First-principles data

Compound  Space group  System  Theory  Result
TlZnBe₃F₉  #188  -  DFT-r2SCAN  mean Tl Bader volume 31.1 Å³; mean Zn Bader volume 8.4 Å³; mean Be Bader volume 1.3 Å³; mean F Bader volume 15.2 Å³
WFeB₃  #63  -  DFT-r2SCAN  volume per atom 8.5 Å³ per atom
Sr₅RhAg₂  #15  -  DFT-r2SCAN  bulk resistivity times mean free path along the axis where the product is largest 53.4 ×10⁻¹⁶ Ω m²
Sn₃Sb₂Se₆  #147  119Sn nuclear gamma resonance (NGR) spectrum  r2SCAN+rVV10  average isomer shift relative to CaSnO₃ or SnO₂ 3.77 mm/s